Task: estimate the BEEF-vdW + harmonic transition-state theory on rescaled rev-vdW-DF2 geometries and vibrations result for chlorine ingress at the (0001) face of titanium (1.9 chlorine atoms nm⁻², surface to subsurface (depth ≤ 2.15 Å), most stable site in each region) (remark: not checked against measurements; magnetic, but relaxed without spin).
Answer: log₁₀ k (T = 200 °C, k in s⁻¹) -24.9, log₁₀ k (T = 300 °C, k in s⁻¹) -18.5 and log₁₀ k (T = 400 °C, k in s⁻¹) -13.9

Task: estimate the RPBE + harmonic transition-state theory on rescaled rev-vdW-DF2 geometries and vibrations result for outward diffusive transport of N at the mixed Si–Ti termination of TiSi(210) (axes b < c < a, 1.0 N atoms/nm², from its most stable site 2.15 to 4.3 Å deep to that up to 2.15 Å deep) (remark: not checked against measurements).
Answer: log₁₀ k (T = 200 °C, k in s⁻¹) 5.2, log₁₀ k (T = 300 °C, k in s⁻¹) 6.5 and log₁₀ k (T = 400 °C, k in s⁻¹) 7.4

Q: What does transition-state theory on r2SCAN+rVV10 give for the reaction Mg-O + NH3 → Mg-NH2 + H-O of one molecule with one Mg-O bond in amorphous CaMgSi2O6 (at one 2.19 Å bond picked as typical, with the attacked Mg bonded to 6 O, and the leaving O to 1 Si, 2 Mg and 1 Ca at angles of 93°, 113° and 138° to the bond) (remark: not checked against measurements; a learned potential made the glass; other bonds change too; may be several orders of magnitude too high; the search is unsure in glasses with a metal; includes the molecule's move from another atom, where it may react more easily; no tunnelling or back reaction)?
A: The intrinsic rate constant at 25 °C with the molecule in place at the bond (log10 of the value in s⁻¹) is -18.1.

Task: estimate the BEEF-vdW + harmonic transition-state theory on rescaled rev-vdW-DF2 geometries and vibrations result for hydrogen outdiffusion at the molybdenum (111) surface (H adlayer of 9.7 atoms nm⁻² (5 per cell), least tightly bound atom moving from its most stable site in the top 2.15 Å back to the most stable site on the surface, others staying on the surface, no tunneling) (remark: not checked against measurements).
Answer: log₁₀ k (T = 200 °C, k in s⁻¹) 10.8, log₁₀ k (T = 300 °C, k in s⁻¹) 11.2 and log₁₀ k (T = 400 °C, k in s⁻¹) 11.5

Task: estimate the BEEF-vdW + harmonic transition-state theory on rescaled rev-vdW-DF2 geometries and vibrations result for outward diffusion of F at the Si/Ti-terminated C54-TiSi2(131) surface (axes a < b < c, the most weakly bound atom of an adsorbed layer of 5.4 F atoms/nm² (4 per cell), with the others left on the surface, from its most stable site up to 2.15 Å deep to that on the surface) (remark: not checked against measurements; the saddle leads to a state with a displaced host atom).
Answer: log₁₀ k (T = 200 °C, k in s⁻¹) 11.9, log₁₀ k (T = 300 °C, k in s⁻¹) 12.1 and log₁₀ k (T = 400 °C, k in s⁻¹) 12.2

Task: estimate the transition-state theory on r2SCAN+rVV10 result for the reaction Si-OH + HBr → Si-Br + H2O of one molecule with one Si-OH bond in amorphous SiO2 with one OH group to six Si (modelled as Si36O75H6) (at one 1.62 Å bond picked for a low product, with the attacked Si bonded to 4 O, and the leaving O to 1 H and 1 Si at an angle of 118° to the bond) (remark: not checked against measurements; the glass is a bond-switching model; may be several orders of magnitude too high; rough, as the saddle's unstable mode wasn't resolved; no tunnelling or back reaction).
Answer: intrinsic rate constant at 25 °C with the molecule in place at the bond (log10 of the value in s⁻¹) -12.3 and log10 of the reaction rate per bond in s⁻¹ at 25 °C, in equilibrium with the gas at 1 bar -12.4

Task: estimate the r2SCAN+rVV10 + harmonic transition-state theory on rescaled rev-vdW-DF2 geometries and vibrations result for oxygen outdiffusion at the palladium (111) surface (most weakly bound atom of a 5.0 atoms/nm² O adlayer (3 per cell), the rest remaining adsorbed, from its most stable site at a depth of 2.15–4.3 Å to its most stable subsurface site within 2.15 Å of the surface) (remark: not checked against measurements).
Answer: log₁₀ k (T = 200 °C, k in s⁻¹) 2.0, log₁₀ k (T = 300 °C, k in s⁻¹) 3.9 and log₁₀ k (T = 400 °C, k in s⁻¹) 5.2

Task: estimate the BEEF-vdW + harmonic transition-state theory on rescaled rev-vdW-DF2 geometries and vibrations result for outward diffusion of F at the stepped Rh(211) surface (1.4 F atoms/nm², from its most stable site up to 2.15 Å deep to that on the surface) (remark: not checked against measurements; a host atom moved far off its site; the saddle leads to a state with a displaced host atom; almost no barrier, so only a formal rate).
Answer: log₁₀ k (T = 200 °C, k in s⁻¹) 12.8, log₁₀ k (T = 300 °C, k in s⁻¹) 12.7 and log₁₀ k (T = 400 °C, k in s⁻¹) 12.7

Task: estimate the transition-state theory on r2SCAN+rVV10 result for the reaction Zn-O + H2O → Zn-OH + H-O of one molecule with one Zn-O bond in ZnSnO3 with an amorphous structure (one reaction site selected for a low transition state, bond length 2.01 Å, 4 O on the attacked Zn, 2 Sn and 1 Zn on the leaving O, angles to that bond at O of 98° and 132°) (remark: not checked against measurements; a learned potential made the glass; other bonds change too; the search is unsure in glasses with a metal; no tunnelling or back reaction).
Answer: intrinsic rate constant at 400 °C with the molecule in place at the bond (log10 of the value in s⁻¹) 9.9 and intrinsic rate constant at 900 °C with the molecule in place at the bond (log10 of the value in s⁻¹) 11.6